First-principles data

According to r2SCAN meta-GGA, tetragonal LiGa₃ (space group P4₂/mnm, #136) has an energy of formation of 0.06 eV per atom.